Computed values

PBEsol run on HfZr₂CN₂ [P3̄m1, no. 164], substitutional phosphorus impurity at the carbon site, 1 in 4 finished: substitution energy = 1.22 eV
vdW-DF run on H₄SnN₂F₂ [C2/m, no. 12] finished: computed widest gap near the Fermi level = 3.273 eV, computed gap between filled and empty levels = 3.273 eV
PBEsol run on KPd₂O₃ [R3̄m, no. 166], substitutional sodium impurity at the potassium site, 1 in 8 finished: computed widest gap near the Fermi level = 0.233 eV, computed gap between filled and empty levels = 0.233 eV
r2SCAN+rVV10 run on Al₅PAs₃Sb [R3m, no. 160], substitutional tin impurity at the arsenic site (site 1 of 3), 1 in 12 (remark: doubtful) finished: net spin moment of the cell = 0.111 μB, largest spin moment on one atom = 0.015 μB